compound & space group & system & functional & remark & result \\
\hline
tetragonal ZrNb3C2N2 & P4/mmm & Pb on the Zr site, substituted fraction x = 1/4 & OFR2 & - & density of states within about 0.4 eV of the Fermi level 0.376 states/eV per atom \\
tetragonal MgY2(110) slab & P4/mmm & 10.3 Å thin film & DFT (PBEsol) & - & surface energy 1.0 J/m2 \\
triclinic CdPbHg2Zn2S6 & P1 & - & DFT (PBEsol) & - & theoretical band gap 0.7 eV \\
InAl7P3As5 & Cm & neutral As vacancy (site 3 of 5), 48-atom cell & r2SCAN meta-GGA & - & net spin moment of the cell 1 μB; largest spin moment on one atom 0.090 μB \\
ScBiSb2S6 & Cm & - & rev-vdW-DF2 & - & density 4.939 g/cm³; mean distance to the nearest neighbour 2.580 Å; lattice constant a 13.79 Å; lattice constant b 3.730 Å; lattice constant c 9.029 Å; β of the conventional cell 93.00 ° \\
monoclinic Ca2Rh2Zn & C2/c & - & r2SCAN meta-GGA & - & shortest distance between two atoms 2.514 Å \\
rhombohedral Mg4PtSi2(11-20) slab & R-3m & 4.4 Å thin film & HSE06 hybrid DFT & - & theoretical band gap 0.0 eV \\
LaYPS & R3m & (11-20) surface, 6.1 Å film & DFT (PBEsol) & - & density of states within about 0.2 eV of the Fermi level 0.419 states/eV per atom \\
tetragonal Na2MnSnSe4 & I-4 & - & PBEsol+DMFT & - & largest lasting moment of a d shell in the paramagnet 4.784 μB; largest instantaneous moment of a d shell 4.807 μB \\
Ga2AlPSb2 & I-4m2 & neutral Ga-on-Sb antisite, 30-atom cell & HSE06 hybrid DFT & doubtful & net spin moment of the cell 0.250 μB; largest spin moment on one atom 0.040 μB \\
Ca2LaNbO6 & Pc & - & HSE06 hybrid DFT & - & theoretical widest gap near the Fermi level 5.176 eV; theoretical gap between filled and empty levels 5.176 eV \\
cubic Ti6InGaSe & F-43m & - & TM & doubtful: the gap is so narrow that the bands may be inverted & mean electron effective mass 0.97 m_e \\
tetragonal LaAu2In2(100) slab & I4/mmm & 4.4 Å thin film & DFT (PBEsol) & - & surface energy 1.0 J/m2 \\
monoclinic InSbSTe2 & Pm & two-dimensional crystal, 1-layer & rVV10 & - & cleavage energy 0.4 J/m2 \\
CaBi & - & (10-10) film, about 13 Å thick & rVV10 & doubtful & density of states within about 0.2 eV of the Fermi level 0.310 states/eV per atom \\
hexagonal SrAl2 & P6/mmm & - & PET-OMat-S (machine-learned potential) & - & volume 27 Å³/atom \\